Task: estimate the DFT-r2SCAN result for the neutral Ge vacancy ($\mathrm{V_{Ge}}$) (site 3 of 3) in ordered Sn$_{0.125}$Ge$_{0.875}$ [R3] (32-atom cell, Ge-rich).
Answer: E$_f$ 0.79 eV

Q: What does DFT-r2SCAN give for Mo on the Zr site ($\mathrm{Mo_{Zr}}$) (14-fold site) in Zr$_3$GeN [Cmcm] (1 in 18)?
A: The a-axis length is 3.470 Å, the cell length b is 11.21 Å, the c lattice constant is 8.564 Å, the doped-site bond distance d$_{avg}$, averaged over the 2 nearest neighbours is 2.183 Å and the lattice volume change on a per-atom basis is -1.446 %.

Q: What does DFT-r2SCAN give for In on the Sn site ($\mathrm{In_{Sn}}$) (site 2 of 5) in Sn$_5$Ge$_7$ [Cm] (1 in 10)?
A: The a-axis length is 22.17 Å, the cell length b is 4.246 Å, the c lattice constant is 7.066 Å, the doped-site bond distance d$_{avg}$, averaged over the 4 nearest neighbours is 2.689 Å and the lattice volume change on a per-atom basis is -0.163 %.

Task: estimate the DFT-r2SCAN result for Pd6Ge2S [P-62m].
Answer: cell volume per atom 14.9 A^3/atom

Task: estimate the PET-MAD-S 1.6+D3(BJ) (machine-learned potential) result for a neutral Sc antisite on the Pb site ($\mathrm{Sc_{Pb}}$) in ScPb$_2$BiO$_6$ [P2$_1$/c] (40-atom cell, from the pure elements).
Answer: E$_f$ -5.49 eV

Q: What does HISS give for the (101) surface of Sc3Pt2In [P4/mmm] (12.6 Å film)?
A: The calculated bandgap is 0.00 eV.

Q: What does r2SCAN+rVV10 give for a Zn substitutional ($\mathrm{Zn_{Fe}}$) in γ-Fe (1 in 27)?
A: The D(E) averaged from about 0.4 eV below to about 0.4 eV above E$_F$ is 0.819 states/eV per atom, the DOS spin polarization near E$_F$ is -66.01 %, the net magnetic moment of the simulation cell (spin only) is 73.04 Bohr magnetons and the largest atomic spin magnetic moment is 2.927 Bohr magnetons.

Task: estimate the rVV10 result for a two-dimensional crystal of Cu$_2$VS$_4$ [P$\bar{4}$2m] (1 layer).
Answer: cleavage energy 0.38 J/m^2

Task: estimate the DFT-PBEsol result for SrCa3Sn2O8 [Amm2] (remark: doubtful).
Answer: hole eff. mass (directional harmonic avg.) 1.258 m_e

Q: What does DFT (LDA) give for the (110) surface of Pd$_3$CuGa$_2$ [P4/mmm] (8.9 Å film) (remark: doubtful: it includes the strain energy of another functional's geometry)?
A: The specific surface energy is 1.40 J/m^2.

Q: What does EAM (force field) give for Co$_4$Ni$_3$Pd [P$\bar{6}$m2]?
A: The C$_{44}$ is 52.62 GPa, the maximum phonon frequency at Γ (simulation cell) is 297.2 cm^-1, the formation energy referenced to the P$\bar{6}$m2 phases of CoNi and CoPd is 15.75 meV per atom, the isotropic Poisson ratio (VRH) is 0.342, the longitudinal sound velocity v$_l$ (polycrystalline) is 5.239 km s⁻¹ and the transverse sound velocity v$_t$ of the polycrystalline aggregate is 2.568 km s⁻¹.

Task: estimate the HSEsol result for Au$_3$Zn$_{13}$ [Amm2].
Answer: D(E) averaged from about 0.4 eV below to about 0.4 eV above E$_F$ 0.266 states/eV per atom